compound  space group  case  method  remark  isotropic ¹⁰⁷Ag hyperfine coupling a [MHz]  axial ¹⁰⁷Ag hyperfine coupling b (A∥ = a + 2b) [MHz]
wurtzite zinc monoxide  P6₃mc, #186  vacancy–Ag defect pair (V_Zn–Ag_Zn), charge -2, spin 1/2, about Cs symmetry, nucleus: Ag with 4 O at 1.97 to 2.39 Å, part of the defect and with the most spin  PBEsol on HSE06 geometries  transition-metal guests' couplings missed their lab check; the orbital term is left out, and may be large  -163  -20.7